Relaxed structures from a DFT study of these cases:
- HfCl4 adsorbed on a full inhibitor layer of dichlorodimethylsilane (bound by SiMe2Cl2 + H* → SiC2H6Cl* + HCl; 3.3 per nm²) on amorphous HfO2 with 6.7 OH per nm²
- the reaction HfCl4 → HfCl3* + Cl* at a full inhibitor layer of dichlorodimethylsilane (bound by SiMe2Cl2 + H* → SiC2H6Cl* + HCl; 3.3 per nm²) on amorphous HfO2 with 6.7 OH per nm²
- the reaction O-H* + HfCl4 → O-HfCl3* + HCl at a full inhibitor layer of dichlorodimethylsilane (bound by SiMe2Cl2 + H* → SiC2H6Cl* + HCl; 3.3 per nm²) on amorphous HfO2 with 6.7 OH per nm²
- the reaction O-[C2H6ClSi]* + HfCl4 → O-HfCl3* + [C2H6ClSi]Cl at a full inhibitor layer of dichlorodimethylsilane (bound by SiMe2Cl2 + H* → SiC2H6Cl* + HCl; 3.3 per nm²) on amorphous HfO2 with 6.7 OH per nm²
- HfCl4 adsorbed on a full inhibitor layer of dichlorodimethylsilane (bound by SiMe2Cl2 + H* → SiC2H6Cl* + HCl; 3.3 per nm²), less one molecule per cell, on amorphous HfO2 with 6.7 OH per nm²
- the reaction HfCl4 → HfCl3* + Cl* at a full inhibitor layer of dichlorodimethylsilane (bound by SiMe2Cl2 + H* → SiC2H6Cl* + HCl; 3.3 per nm²), less one molecule per cell, on amorphous HfO2 with 6.7 OH per nm²
- the reaction O-H* + HfCl4 → O-HfCl3* + HCl at a full inhibitor layer of dichlorodimethylsilane (bound by SiMe2Cl2 + H* → SiC2H6Cl* + HCl; 3.3 per nm²), less one molecule per cell, on amorphous HfO2 with 6.7 OH per nm²
- the reaction O-[C2H6ClSi]* + HfCl4 → O-HfCl3* + [C2H6ClSi]Cl at a full inhibitor layer of dichlorodimethylsilane (bound by SiMe2Cl2 + H* → SiC2H6Cl* + HCl; 3.3 per nm²), less one molecule per cell, on amorphous HfO2 with 6.7 OH per nm²

They can include metastable forms and reference structures, such as a clean host or a free molecule. Learned potentials proposed many of the starting structures, and made any amorphous part.

A slab (C6Cl7H29Hf29O63Si3), relaxed in r2SCAN+rVV10 with the first 49 atoms held:
137
Lattice="11.0452 0 0 -0.3012 10.8186 0 0 0 30" pbc="T T F"
H 3.936 6.808 6
O 4.147 7.473 6.655
H 0.503 1.544 7.021
H 2.618 3.776 7.005
O 1.034 0.885 7.479
O 1.971 3.436 7.627
H 6.892 8.544 7.691
O 1.544 9.102 7.87
O 9.528 8.735 8.066
Hf 3.057 7.979 8.209
H 4.377 10.627 8.22
O 2.018 6.307 8.3
O 4.565 9.685 8.312
O 6.901 8.257 8.61
Hf -0.088 9.996 8.559
O 10.165 4.413 8.75
Hf 2.333 1.742 8.914
O 4.261 1.958 8.916
Hf 1.026 4.792 8.981
H 6.879 6.044 8.958
O 9.872 0.572 9.287
O 6.962 5.309 9.578
O 7.571 2.533 9.751
Hf 8.725 8.243 9.782
O 1.72 0.124 9.932
Hf 5.617 9.168 10.042
O 1.548 3.061 10.13
Hf 8.717 4.309 10.109
O 3.958 7.954 10.117
Hf 5.618 2.347 10.356
O 9.403 6.454 10.389
O 10.53 9.066 10.431
O 5.564 0.263 10.567
Hf 8.797 1.012 10.78
O 7.66 9.826 10.836
O 0.983 5.385 10.872
O 5.046 4.194 10.951
O 6.887 7.56 10.973
O 9.74 2.813 11.216
Hf 6.206 5.764 11.69
O 1.466 8.172 11.661
Hf 0.733 10.249 11.7
Hf -0.152 6.857 11.828
Hf 0.517 3.438 11.92
O 7.726 4.499 11.956
O 4.279 2.079 12.061
O 6.846 1.814 12.203
Hf 3.387 7.977 12.179
O 5.192 9.052 12.168
O 9.962 0.192 12.262
O 0.996 1.497 12.344
O 4.176 6.13 12.354
O 10.267 5.043 12.568
O 2.78 10.188 12.573
Hf 5.188 0.313 12.653
Hf 4.027 3.943 12.804
O 9.39 8.113 12.824
Hf 7.371 8.664 12.763
O 2.059 4.082 13.174
O 6.773 6.857 13.466
O 6.739 10.45 13.482
Hf 7.428 3.171 13.582
O 5.77 4.342 13.625
O 0.43 9.906 13.728
O 0.395 6.861 13.901
Hf 10.762 1.072 13.984
O -0.066 3.157 14.174
O 8.83 1.786 14.346
O 2.985 8.081 14.263
O 4.499 0.002 14.549
Hf 10.24 5.147 14.543
O 3.802 2.757 14.732
O 8.258 4.759 14.794
Hf 10.142 8.618 14.759
Hf 2.25 10.081 14.754
O 6.422 1.851 14.851
O 1.538 1.218 15.04
H 5.55 5.175 15.037
O 7.847 8.702 14.956
Hf 1.865 3.326 15.118
Hf 7.849 0.197 15.156
O 3.223 5.199 15.339
Hf 7.5 6.64 15.395
Hf 1.869 6.812 15.407
O 9.556 10.519 15.35
O 9.536 6.832 15.593
O 0.749 5.024 15.777
Hf 4.782 1.5 15.901
O 5.719 5.632 15.913
O 0.951 8.629 15.866
O 3.378 0.012 16.656
O 6.583 0.31 16.828
H 10.49 2.498 16.756
H 8.529 4.113 17.109
Hf 4.104 5.014 17.124
H 0.279 0.985 17.162
O 5.159 3.137 17.208
O 2.451 3.374 17.202
H 10.16 4.826 17.289
O 2.62 6.553 17.367
H 2.837 0.117 17.451
O 7.498 6.878 17.49
C -0.043 1.95 17.552
C 9.222 4.598 17.799
H 5.861 3.059 17.877
H 5.992 6.738 17.986
H 8.933 10.428 18.005
H 2.587 7.122 18.151
H 10.258 1.772 18.335
Si 1.387 2.84 18.35
H 7.961 8.969 18.284
Si 6.906 0.176 18.44
O 5.113 6.443 18.359
Si 8.506 6.132 18.519
H 9.439 3.89 18.591
C 8.135 9.993 18.617
H 10.36 7.735 18.676
H 4.54 9.759 18.986
H 4.664 0.699 19.074
Cl 7.463 2.083 19.121
H 0.771 5.102 19.083
C 5.024 10.681 19.309
C 9.737 7.19 19.392
Cl 2.22 1.281 19.463
C 0.858 4.129 19.569
H 8.48 9.975 19.65
Cl 4.032 4.25 19.721
H 10.935 3.857 19.993
H 10.386 6.553 19.996
Cl 7.352 5.244 20.121
H 9.258 7.905 20.058
H 1.564 4.222 20.39
Cl 2.872 7.646 20.371
H 5.143 10.657 20.391
Hf 4.939 6.483 20.451
Cl 6.398 8.288 20.89
Cl 4.917 5.595 22.624

A slab (C6Cl3H29Hf28O63Si3), relaxed in r2SCAN+rVV10 with the first 49 atoms held:
132
Lattice="11.0452 0 0 -0.3012 10.8186 0 0 0 27.5" pbc="T T F"
H 3.936 6.808 6
O 4.147 7.473 6.655
H 0.503 1.544 7.021
H 2.618 3.776 7.005
O 1.034 0.885 7.479
O 1.971 3.436 7.627
H 6.892 8.544 7.691
O 1.544 9.102 7.869
O 9.528 8.735 8.066
Hf 3.057 7.979 8.209
H 4.377 10.627 8.22
O 2.018 6.307 8.3
O 4.565 9.685 8.312
O 6.901 8.257 8.61
Hf -0.088 9.996 8.559
O 10.165 4.413 8.75
Hf 2.333 1.742 8.914
O 4.261 1.958 8.916
Hf 1.026 4.792 8.981
H 6.879 6.044 8.958
O 9.872 0.572 9.287
O 6.962 5.309 9.578
O 7.571 2.533 9.751
Hf 8.725 8.243 9.782
O 1.72 0.124 9.932
Hf 5.617 9.168 10.042
O 1.548 3.061 10.13
Hf 8.717 4.309 10.109
O 3.958 7.954 10.117
Hf 5.618 2.347 10.356
O 9.403 6.454 10.389
O 10.53 9.066 10.431
O 5.564 0.263 10.567
Hf 8.797 1.012 10.78
O 7.66 9.826 10.836
O 0.983 5.385 10.872
O 5.046 4.194 10.951
O 6.887 7.56 10.973
O 9.74 2.813 11.215
Hf 6.206 5.764 11.69
O 1.466 8.172 11.661
Hf 0.733 10.249 11.7
Hf -0.152 6.857 11.828
Hf 0.517 3.438 11.92
O 7.726 4.499 11.956
O 4.279 2.079 12.061
O 6.846 1.814 12.203
Hf 3.387 7.977 12.179
O 5.192 9.052 12.168
O 9.967 0.189 12.26
O 0.999 1.494 12.354
O 4.175 6.125 12.352
Hf 5.184 0.306 12.643
O 10.271 5.041 12.575
O 2.781 10.192 12.564
Hf 4.034 3.954 12.811
O 9.4 8.117 12.822
Hf 7.374 8.661 12.766
O 2.064 4.02 13.152
O 6.774 6.858 13.466
O 6.736 10.45 13.484
Hf 7.459 3.159 13.584
O 5.791 4.325 13.615
O 0.438 9.919 13.732
O 0.413 6.858 13.89
Hf 10.771 1.075 13.989
O -0.065 3.163 14.189
O 2.998 8.105 14.249
O 8.844 1.765 14.322
O 4.501 -0.001 14.54
Hf 10.247 5.151 14.556
O 3.84 2.779 14.82
O 8.286 4.724 14.848
Hf 10.153 8.622 14.758
Hf 2.251 10.078 14.752
O 6.472 1.855 14.913
H 5.631 5.102 14.932
O 7.867 8.717 14.947
O 1.526 1.242 15.09
Hf 1.86 3.348 15.108
Hf 7.865 0.174 15.157
O 3.187 5.207 15.165
Hf 7.512 6.64 15.419
Hf 1.899 6.81 15.37
O 9.576 10.526 15.373
O 9.546 6.836 15.573
O 0.739 5.033 15.82
O 5.755 5.538 15.842
Hf 4.817 1.454 15.918
O 0.967 8.634 15.856
O 3.075 10.807 16.658
O 6.558 0.168 16.815
Hf 4.171 4.883 16.963
O 2.498 3.469 17.19
O 2.894 6.627 17.219
H 0.035 1.587 17.306
O 5.113 2.986 17.334
H 2.789 0.169 17.403
O 7.438 6.93 17.412
H 10.435 3.242 17.457
H 8.083 3.966 17.757
H 8.495 9.164 17.855
C -0.058 2.451 17.972
H 10.552 6.21 18.015
H 2.915 7.172 18.009
H 5.658 2.898 18.126
H 5.401 8.2 18.096
Si 6.44 10.387 18.34
H 9.155 0.007 18.374
H 4.19 9.479 18.373
Si 1.615 3.045 18.505
H 10.154 7.807 18.65
C 8.221 9.953 18.559
C 7.976 4.422 18.746
O 4.816 5.398 18.721
Si 8.192 6.267 18.674
C 5.166 9.096 18.677
H 10.4 2.143 18.841
C 9.986 6.738 18.788
H 6.977 4.203 19.122
H 1.277 5.32 19.331
H 5.106 6.08 19.329
Cl 2.531 1.395 19.41
H 8.7 3.964 19.423
H 8.422 9.59 19.567
Cl 6.37 1.146 19.664
H 5.146 8.832 19.735
C 1.637 4.388 19.768
H 10.379 6.455 19.767
H 2.658 4.547 20.123
Cl 7.295 6.978 20.44
H 1.008 4.136 20.623

A slab (C6Cl7H29Hf29O63Si3), relaxed in r2SCAN+rVV10 with the first 49 atoms held:
137
Lattice="11.0452 0 0 -0.3012 10.8186 0 0 0 30" pbc="T T F"
H 3.936 6.808 6
O 4.147 7.473 6.655
H 0.503 1.544 7.021
H 2.618 3.776 7.005
O 1.034 0.885 7.479
O 1.971 3.436 7.627
H 6.892 8.544 7.691
O 1.544 9.102 7.87
O 9.528 8.735 8.066
Hf 3.057 7.979 8.209
H 4.377 10.627 8.22
O 2.018 6.307 8.3
O 4.565 9.685 8.312
O 6.901 8.257 8.61
Hf -0.088 9.996 8.559
O 10.165 4.413 8.75
Hf 2.333 1.742 8.914
O 4.261 1.958 8.916
Hf 1.026 4.792 8.981
H 6.879 6.044 8.958
O 9.872 0.572 9.287
O 6.962 5.309 9.578
O 7.571 2.533 9.751
Hf 8.725 8.243 9.782
O 1.72 0.124 9.932
Hf 5.617 9.168 10.042
O 1.548 3.061 10.13
Hf 8.717 4.309 10.109
O 3.958 7.954 10.117
Hf 5.618 2.347 10.356
O 9.403 6.454 10.389
O 10.53 9.066 10.431
O 5.564 0.263 10.567
Hf 8.797 1.012 10.78
O 7.66 9.826 10.836
O 0.983 5.385 10.872
O 5.046 4.194 10.951
O 6.887 7.56 10.973
O 9.74 2.813 11.216
Hf 6.206 5.764 11.69
O 1.466 8.172 11.661
Hf 0.733 10.249 11.7
Hf -0.152 6.857 11.828
Hf 0.517 3.438 11.92
O 7.726 4.499 11.956
O 4.279 2.079 12.061
O 6.846 1.814 12.203
Hf 3.387 7.977 12.179
O 5.192 9.052 12.168
O 9.966 0.187 12.26
O 0.997 1.494 12.344
O 4.174 6.124 12.354
Hf 5.17 0.303 12.645
O 10.27 5.038 12.571
O 2.787 10.192 12.565
Hf 4.042 3.95 12.816
O 9.396 8.118 12.813
Hf 7.367 8.666 12.766
O 2.069 4.036 13.153
O 6.759 6.862 13.466
O 6.724 10.454 13.49
Hf 7.449 3.16 13.588
O 5.788 4.336 13.639
O 0.44 9.914 13.726
O 0.413 6.856 13.888
Hf 10.77 1.07 13.982
O -0.059 3.156 14.183
O 3 8.099 14.25
O 8.843 1.769 14.326
Hf 10.245 5.146 14.549
O 4.491 0.021 14.55
Hf 10.147 8.62 14.744
O 3.843 2.773 14.808
O 8.278 4.724 14.846
Hf 2.247 10.088 14.761
O 6.472 1.866 14.927
O 7.864 8.713 14.937
H 5.586 5.112 15.041
O 1.547 1.229 15.053
Hf 1.866 3.345 15.1
Hf 7.861 0.178 15.159
O 3.186 5.19 15.222
Hf 7.499 6.63 15.407
Hf 1.901 6.816 15.375
O 9.574 10.521 15.356
O 9.532 6.83 15.541
O 0.733 5.026 15.812
Hf 4.819 1.47 15.933
O 5.728 5.554 15.938
O 0.964 8.638 15.85
O 3.086 10.812 16.678
O 6.548 0.17 16.811
Hf 4.104 4.901 17.045
H 10.586 2.199 17.169
O 2.47 3.435 17.184
O 2.884 6.66 17.225
H 0.552 0.759 17.348
O 5.108 3.027 17.363
O 7.527 6.945 17.405
H 2.865 0.08 17.483
H 8.791 4.042 17.565
H -0.166 6.405 17.721
C 0.232 1.675 17.841
H 8.47 9.116 17.802
H 2.728 7.101 18.075
H 8.924 10.795 18.149
H 5.483 2.824 18.232
H 10.332 8.006 18.217
H 5.467 8.227 18.246
Si 6.502 10.425 18.341
Si 1.59 2.796 18.42
H 7.307 4.208 18.489
C 8.369 4.462 18.485
Si 8.538 6.313 18.489
C 10.28 6.943 18.457
C 8.283 9.967 18.459
H 4.261 9.483 18.615
H 10.708 1.413 18.739
H -0.049 4.455 18.843
C 5.277 9.141 18.816
O 4.438 5.353 18.99
H 8.841 3.971 19.337
C 0.809 4.116 19.426
H 10.739 6.804 19.436
Cl 2.884 1.617 19.538
H 8.564 9.68 19.474
Cl 6.543 1.243 19.623
H 1.433 4.988 19.606
H 5.364 8.912 19.88
Cl 2.317 7.428 20.251
H 0.455 3.744 20.388
Cl 7.88 6.933 20.405
Hf 4.038 5.876 20.79
H 7.034 5.254 21.073
Cl 6.222 4.26 21.434
Cl 2.889 4.294 22.056
Cl 5.169 7.404 22.184

A slab (C6Cl6H28Hf29O63Si3), relaxed in r2SCAN+rVV10 with the first 49 atoms held:
135
Lattice="11.0452 0 0 -0.3012 10.8186 0 0 0 30" pbc="T T F"
H 3.936 6.808 6
O 4.147 7.473 6.655
H 0.503 1.544 7.021
H 2.618 3.776 7.005
O 1.034 0.885 7.479
O 1.971 3.436 7.627
H 6.892 8.544 7.691
O 1.544 9.102 7.87
O 9.528 8.735 8.066
Hf 3.057 7.979 8.209
H 4.377 10.627 8.22
O 2.018 6.307 8.3
O 4.565 9.685 8.312
O 6.901 8.257 8.61
Hf -0.088 9.996 8.559
O 10.165 4.413 8.75
Hf 2.333 1.742 8.914
O 4.261 1.958 8.916
Hf 1.026 4.792 8.981
H 6.879 6.044 8.958
O 9.872 0.572 9.287
O 6.962 5.309 9.578
O 7.571 2.533 9.751
Hf 8.725 8.243 9.782
O 1.72 0.124 9.932
Hf 5.617 9.168 10.042
O 1.548 3.061 10.13
Hf 8.717 4.309 10.109
O 3.958 7.954 10.117
Hf 5.618 2.347 10.356
O 9.403 6.454 10.389
O 10.53 9.066 10.431
O 5.564 0.263 10.567
Hf 8.797 1.012 10.78
O 7.66 9.826 10.836
O 0.983 5.385 10.872
O 5.046 4.194 10.951
O 6.887 7.56 10.973
O 9.74 2.813 11.216
Hf 6.206 5.764 11.69
O 1.466 8.172 11.661
Hf 0.733 10.249 11.7
Hf -0.152 6.857 11.828
Hf 0.517 3.438 11.92
O 7.726 4.499 11.956
O 4.279 2.079 12.061
O 6.846 1.814 12.203
Hf 3.387 7.977 12.179
O 5.192 9.052 12.168
O 9.969 0.187 12.257
O 0.996 1.494 12.341
O 4.177 6.129 12.352
Hf 5.183 0.306 12.645
O 10.275 5.043 12.58
O 2.788 10.195 12.566
Hf 4.039 3.953 12.809
O 9.395 8.118 12.834
Hf 7.371 8.648 12.775
O 2.069 4.013 13.142
O 6.79 6.847 13.473
O 6.736 10.44 13.49
Hf 7.456 3.168 13.578
O 5.792 4.343 13.61
O 0.44 9.914 13.729
O 0.404 6.862 13.897
Hf 10.775 1.073 13.978
O -0.061 3.162 14.187
O 8.852 1.783 14.317
O 2.998 8.11 14.254
O 4.495 0.042 14.545
Hf 10.249 5.153 14.56
Hf 2.255 10.097 14.75
O 3.863 2.806 14.827
O 8.275 4.752 14.816
Hf 10.155 8.621 14.769
O 6.476 1.872 14.905
H 5.586 5.19 14.907
O 1.554 1.238 15.042
O 7.856 8.695 14.988
Hf 7.873 0.192 15.148
Hf 1.866 3.347 15.094
O 3.176 5.217 15.145
Hf 7.522 6.626 15.447
Hf 1.891 6.824 15.38
O 9.576 10.527 15.355
O 9.562 6.836 15.607
O 0.754 5.022 15.807
O 5.706 5.614 15.82
Hf 4.835 1.485 15.937
O 0.965 8.651 15.859
O 3.398 0.011 16.664
O 6.591 0.208 16.794
Hf 4.142 4.889 16.932
H 10.693 2.15 17.201
O 2.525 3.412 17.166
H 8.493 3.694 17.202
O 2.837 6.597 17.228
O 5.192 3.06 17.327
H 10.101 4.465 17.297
H 0.698 0.757 17.445
H 2.915 0.076 17.496
O 7.524 6.575 17.504
H 4.402 9.19 17.71
C 0.331 1.673 17.907
C 9.191 4.225 17.854
H 8.419 8.887 17.922
H 2.791 7.022 18.095
H 5.661 2.949 18.164
H 8.918 10.578 18.167
H 5.634 8.059 18.314
Si 6.466 10.339 18.285
Si 1.707 2.793 18.457
C 5.171 9.038 18.47
C 8.221 9.8 18.489
Si 8.425 5.76 18.552
H 9.47 3.562 18.673
O 4.667 5.51 18.741
H 10.794 1.405 18.793
H 10.277 7.334 18.891
H 0.758 4.972 19.025
Cl 3.006 1.555 19.508
C 9.589 6.791 19.546
H 4.704 9.064 19.453
H 8.421 9.59 19.541
Cl 6.488 1.076 19.641
C 1.189 4.146 19.594
Cl 7.234 4.768 20.082
H 2.039 4.532 20.157
H 10.176 6.163 20.218
H 9.046 7.513 20.154
H 0.454 3.793 20.32
Hf 4.864 6.058 20.541
Cl 2.828 7.282 20.624
Cl 6.332 7.744 21.349
Cl 4.393 4.286 21.979

A slab (C6Cl7H29Hf29O63Si3), relaxed in r2SCAN+rVV10 with the first 49 atoms held:
137
Lattice="11.0452 0 0 -0.3012 10.8186 0 0 0 30" pbc="T T F"
H 3.936 6.808 6
O 4.147 7.473 6.655
H 0.503 1.544 7.021
H 2.618 3.776 7.005
O 1.034 0.885 7.479
O 1.971 3.436 7.627
H 6.892 8.544 7.691
O 1.544 9.102 7.87
O 9.528 8.735 8.066
Hf 3.057 7.979 8.209
H 4.377 10.627 8.22
O 2.018 6.307 8.3
O 4.565 9.685 8.312
O 6.901 8.257 8.61
Hf -0.088 9.996 8.559
O 10.165 4.413 8.75
Hf 2.333 1.742 8.914
O 4.261 1.958 8.916
Hf 1.026 4.792 8.981
H 6.879 6.044 8.958
O 9.872 0.572 9.287
O 6.962 5.309 9.578
O 7.571 2.533 9.751
Hf 8.725 8.243 9.782
O 1.72 0.124 9.932
Hf 5.617 9.168 10.042
O 1.548 3.061 10.13
Hf 8.717 4.309 10.109
O 3.958 7.954 10.117
Hf 5.618 2.347 10.356
O 9.403 6.454 10.389
O 10.53 9.066 10.431
O 5.564 0.263 10.567
Hf 8.797 1.012 10.78
O 7.66 9.826 10.836
O 0.983 5.385 10.872
O 5.046 4.194 10.951
O 6.887 7.56 10.973
O 9.74 2.813 11.216
Hf 6.206 5.764 11.69
O 1.466 8.172 11.661
Hf 0.733 10.249 11.7
Hf -0.152 6.857 11.828
Hf 0.517 3.438 11.92
O 7.726 4.499 11.956
O 4.279 2.079 12.061
O 6.846 1.814 12.203
Hf 3.387 7.977 12.179
O 5.192 9.052 12.168
O 10.069 0.177 12.212
O 4.168 6.111 12.332
O 1.06 1.506 12.38
O 2.849 10.235 12.509
Hf 5.235 0.334 12.641
O 10.327 5.048 12.624
O 9.326 8.118 12.701
Hf 4.024 3.966 12.767
Hf 7.293 8.652 12.777
O 2.075 4.017 13.236
O 6.74 6.842 13.479
O 6.687 10.47 13.515
Hf 7.525 3.187 13.576
O 5.778 4.288 13.557
O 0.464 9.865 13.793
Hf 10.828 1.082 14.001
O 0.351 6.983 13.994
O 8.886 1.722 14.088
O 2.825 8.091 14.093
O -0.026 3.144 14.277
O 4.482 0.266 14.629
Hf 10.202 5.142 14.611
Hf 9.937 8.596 14.634
Hf 2.335 10.282 14.554
O 8.281 4.586 14.877
H 5.721 4.833 14.873
O 7.865 8.789 14.892
O 6.581 1.959 14.977
Hf 7.929 0.245 15.144
O 1.655 1.273 15.126
O 3.887 3 15.089
Hf 1.869 3.456 15.229
O 3.107 5.438 15.328
O 9.277 6.787 15.293
O 9.599 10.548 15.299
Hf 7.324 6.651 15.538
Hf 1.874 6.995 15.475
O 5.827 5.256 15.807
O 0.704 5.091 15.878
Hf 5.002 1.64 16.056
Cl 5.214 8.211 16.161
O 2.36 9.16 16.201
O 6.702 0.22 16.874
Cl -0.041 8.167 16.886
Hf 4.229 4.939 16.98
Cl 8.837 1.988 17.268
O 2.553 3.635 17.418
O 4.031 0.314 17.52
O 5.252 3.124 17.49
O 7.633 6.592 17.527
O 2.795 6.914 17.512
Hf 3.439 9.076 17.826
H 9.365 9.949 17.791
H 6.03 3.369 18.028
H 10.475 5.484 18.089
Si 7.649 0.467 18.195
H 2.218 6.654 18.243
H 3.828 0.831 18.331
H 0.522 1.534 18.34
H 8.012 8.946 18.34
C 8.523 9.901 18.48
O 4.919 5.645 18.631
H 10.693 3.029 18.714
Si 8.209 6.101 18.949
C 0.487 2.4 19.005
Si 2.056 3.347 18.964
C 10.051 5.905 19.003
H 5.022 6.527 19.011
H 10.53 6.869 19.19
Cl 7.562 4.137 19.383
Cl 5.151 8.714 19.518
Cl 1.775 9.322 19.487
H 8.927 9.94 19.494
H 6.081 1.826 19.594
C 6.847 1.068 19.732
H 1.413 5.643 19.694
H 10.278 5.242 19.841
H 0.304 2.037 20.019
Cl 3.442 2.105 19.953
C 2.086 4.857 20.038
H 3.099 5.247 20.134
H 6.396 0.209 20.232
H 7.618 1.48 20.388
C 7.696 6.98 20.501
H 7.861 8.055 20.476
H 6.657 6.796 20.763
H 1.74 4.569 21.034
H 8.317 6.559 21.298

A slab (C6Cl7H29Hf29O63Si3), relaxed in r2SCAN+rVV10 with the first 49 atoms held:
137
Lattice="11.0452 0 0 -0.3012 10.8186 0 0 0 30" pbc="T T F"
H 3.936 6.808 6
O 4.147 7.473 6.655
H 0.503 1.544 7.021
H 2.618 3.776 7.005
O 1.034 0.885 7.479
O 1.971 3.436 7.627
H 6.892 8.544 7.691
O 1.544 9.102 7.87
O 9.528 8.735 8.066
Hf 3.057 7.979 8.209
H 4.377 10.627 8.22
O 2.018 6.307 8.3
O 4.565 9.685 8.312
O 6.901 8.257 8.61
Hf -0.088 9.996 8.559
O 10.165 4.413 8.75
Hf 2.333 1.742 8.914
O 4.261 1.958 8.916
Hf 1.026 4.792 8.981
H 6.879 6.044 8.958
O 9.872 0.572 9.287
O 6.962 5.309 9.578
O 7.571 2.533 9.751
Hf 8.725 8.243 9.782
O 1.72 0.124 9.932
Hf 5.617 9.168 10.042
O 1.548 3.061 10.13
Hf 8.717 4.309 10.109
O 3.958 7.954 10.117
Hf 5.618 2.347 10.356
O 9.403 6.454 10.389
O 10.53 9.066 10.431
O 5.564 0.263 10.567
Hf 8.797 1.012 10.78
O 7.66 9.826 10.836
O 0.983 5.385 10.872
O 5.046 4.194 10.951
O 6.887 7.56 10.973
O 9.74 2.813 11.216
Hf 6.206 5.764 11.69
O 1.466 8.172 11.661
Hf 0.733 10.249 11.7
Hf -0.152 6.857 11.828
Hf 0.517 3.438 11.92
O 7.726 4.499 11.956
O 4.279 2.079 12.061
O 6.846 1.814 12.203
Hf 3.387 7.977 12.179
O 5.192 9.052 12.168
O 10.07 0.174 12.196
O 4.171 6.107 12.332
O 1.062 1.499 12.362
O 2.842 10.214 12.488
Hf 5.242 0.334 12.634
O 10.349 5.065 12.64
O 9.313 8.131 12.708
Hf 4.051 3.968 12.763
Hf 7.297 8.668 12.753
O 2.115 4.013 13.227
O 6.697 6.898 13.498
O 6.686 10.47 13.506
Hf 7.543 3.163 13.585
O 5.809 4.333 13.563
O 0.437 9.858 13.783
Hf 10.82 1.064 13.984
O 8.884 1.659 14.063
O 0.308 7.04 14.055
O 2.801 8.086 14.114
O -0.005 3.122 14.226
Hf 2.308 10.244 14.54
O 4.455 0.234 14.601
Hf 10.179 5.136 14.631
Hf 9.928 8.576 14.657
H 5.886 4.922 14.769
O 6.563 1.91 14.943
O 8.475 4.252 14.932
O 7.845 8.876 14.917
Hf 7.93 0.24 15.145
O 1.673 1.27 15.093
O 3.959 3.037 15.13
Hf 1.851 3.408 15.192
O 9.077 6.745 15.187
O 9.614 10.554 15.335
O 3.146 5.492 15.379
Hf 1.86 7.011 15.555
Hf 7.156 6.969 15.613
O 0.745 5.072 15.823
O 5.972 5.31 15.763
Hf 5.008 1.51 16.05
Cl 5.086 8.357 16.155
O 2.182 9.219 16.225
Hf 4.34 4.65 16.724
O 6.642 0.195 16.857
Cl 10.819 8.067 16.952
H 9.273 4.503 17.241
O 2.576 3.516 17.279
O 3.965 0.337 17.547
Cl 8.558 2.108 17.502
O 5.401 2.982 17.46
O 7.517 6.83 17.577
O 2.52 7.18 17.607
H 10.977 2.378 17.707
H 9.197 9.965 17.799
H 10.499 5.624 17.851
H 6.162 3.224 18.011
Hf 3.148 9.117 17.957
H 1.045 1.066 18.079
C 9.64 5.02 18.129
H 3.092 6.521 18.095
Si 7.478 0.458 18.252
H 3.793 0.884 18.342
O 4.272 5.566 18.443
C 0.611 1.99 18.466
H 7.912 8.984 18.522
C 8.406 9.956 18.549
Si 1.927 3.232 18.765
Si 8.292 6.086 18.78
H 9.945 4.269 18.856
H 1.115 5.553 19.139
H 4.879 5.967 19.075
H 0.018 1.744 19.348
Cl 4.91 8.512 19.523
H 8.88 10.082 19.524
H 5.931 1.846 19.644
Cl 1.566 9.687 19.596
C 1.518 4.745 19.749
Cl 6.954 4.708 19.697
C 6.587 0.99 19.768
H 9.655 7.798 19.904
Cl 3.364 2.275 19.96
H 6.006 0.16 20.174
H 2.414 5.111 20.249
C 8.838 7.137 20.2
H 7.351 1.259 20.504
H 0.781 4.493 20.516
H 8.026 7.737 20.613
H 9.205 6.475 20.988
